DFT results

compound	case	theory	magnetisation integrated within the Cl's atomic spheres at t = 10.3 fs [Bohr magnetons]	magnetisation integrated within the Cl's atomic spheres at t = 19.3 fs [Bohr magnetons]	magnetisation integrated within the Cl's atomic spheres at t = 29.8 fs [Bohr magnetons]	magnetisation integrated within the Cl's atomic spheres at t = 41.8 fs [Bohr magnetons]	magnetisation integrated within the Cl's atomic spheres at t = 55.3 fs [Bohr magnetons]
hydroxylated monoclinic HfO2(001), with 7.6 bridging OH per nm², then modified (added HCl: 5.7 per nm²)	recoil ejection of Cl from the surface, kick along the outward normal to the Cl atom, which has no covalent bonds to the surface and is outermost, 1.06 nm² cell at 0 K, one trajectory after a recoil of 5.597 eV	r2SCAN molecular dynamics	0.00	0.00	0.00	0.00	0.00